DFT results

the reaction NH* → H* + N* on Mo/Si-terminated tetragonal MoSi2(110) by harmonic transition-state theory on optB88-vdW//rev-vdW-DF2 (remark: the same calculation in rev-vdW-DF2 missed its lab check on barriers) → log10 of the forward rate coefficient in s⁻¹ at 200 °C 0.0, log10 of the forward rate coefficient in s⁻¹ at 300 °C 2.3, log10 of the forward rate coefficient in s⁻¹ at 400 °C 3.9, base-10 logarithm of the per-site reverse rate constant in s⁻¹ at 300 °C and unit coverages 1.5
the reaction Al(acac)I* → Al(acac)* + I* on Al/Ir-terminated IrAl(110), acac: acetylacetonate by harmonic transition-state theory on optB88-vdW//rev-vdW-DF2 (remark: the same calculation in rev-vdW-DF2 missed its lab check on barriers; DFT didn't follow the whole path) → log10 of the forward rate coefficient in s⁻¹ at 200 °C 12.3, log10 of the forward rate coefficient in s⁻¹ at 300 °C 12.6, log10 of the forward rate coefficient in s⁻¹ at 400 °C 12.9, base-10 logarithm of the per-site reverse rate constant in s⁻¹ at 300 °C and unit coverages 8.6
conversion of the ring species cyclo[CCH(O)CHCH2CHCH]* to cyclo[CCH(O)CHCHCHCH]* with release of H* onto Ir(211) by harmonic transition-state theory on RPBE//rev-vdW-DF2 → log10 of the forward rate coefficient in s⁻¹ at 200 °C 7.8, log10 of the forward rate coefficient in s⁻¹ at 300 °C 8.8, log10 of the forward rate coefficient in s⁻¹ at 400 °C 9.5, base-10 logarithm of the per-site reverse rate constant in s⁻¹ at 300 °C and unit coverages 2.9
H–N bond cleavage in adsorbed NH on Mo(321), leaving H* and N* by harmonic transition-state theory on optB88-vdW//rev-vdW-DF2 (remark: the same calculation in rev-vdW-DF2 missed its lab check on barriers) → log10 of the forward rate coefficient in s⁻¹ at 200 °C 3.6, log10 of the forward rate coefficient in s⁻¹ at 300 °C 5.3, log10 of the forward rate coefficient in s⁻¹ at 400 °C 6.5, base-10 logarithm of the per-site reverse rate constant in s⁻¹ at 300 °C and unit coverages 2.0
formation of cyclo[CH(SiI)CHCHCHCH]* and I* from cyclo[CH(SiI2)CHCHCHCH]* on the CoSi(100) facet with Co/Si termination by harmonic transition-state theory on r2SCAN+rVV10//rev-vdW-DF2 (remark: the same calculation in rev-vdW-DF2 missed its lab check on barriers; a bond is so stretched that an adsorbate may be little more than its pieces; the slab's lower magnetic state isn't used) → log10 of the forward rate coefficient in s⁻¹ at 200 °C 7.5, log10 of the forward rate coefficient in s⁻¹ at 300 °C 8.3, log10 of the forward rate coefficient in s⁻¹ at 400 °C 8.9
bond-breaking step that turns adsorbed AlI2 into adsorbed AlI plus iodine adatom on Al/Ni-terminated NiAl(110) by harmonic transition-state theory on RPBE//rev-vdW-DF2 → log10 of the forward rate coefficient in s⁻¹ at 200 °C 11.0, log10 of the forward rate coefficient in s⁻¹ at 300 °C 11.2, log10 of the forward rate coefficient in s⁻¹ at 400 °C 11.3, base-10 logarithm of the per-site reverse rate constant in s⁻¹ at 300 °C and unit coverages 10.7
bond-breaking step that turns adsorbed Ti(NH)Br into adsorbed TiNBr plus hydrogen adatom on N/Ti-terminated TiN(100) by harmonic transition-state theory on RPBE//rev-vdW-DF2 (remark: the barrier may be too low, as DFT didn't follow the whole path) → log10 of the forward rate coefficient in s⁻¹ at 200 °C 3.1, log10 of the forward rate coefficient in s⁻¹ at 300 °C 4.8, log10 of the forward rate coefficient in s⁻¹ at 400 °C 5.9, base-10 logarithm of the per-site reverse rate constant in s⁻¹ at 300 °C and unit coverages 11.5
the reaction SiF3I* → SiF3* + I* on Ru/Si-terminated CsCl-type RuSi(110) by harmonic transition-state theory on optB88-vdW//rev-vdW-DF2 (remark: the same calculation in rev-vdW-DF2 missed its lab check on barriers) → log10 of the forward rate coefficient in s⁻¹ at 200 °C 9.5, log10 of the forward rate coefficient in s⁻¹ at 300 °C 10.0, log10 of the forward rate coefficient in s⁻¹ at 400 °C 10.4, base-10 logarithm of the per-site reverse rate constant in s⁻¹ at 300 °C and unit coverages -2.7, log10 of the reactive sticking probability at 300 °C -1.7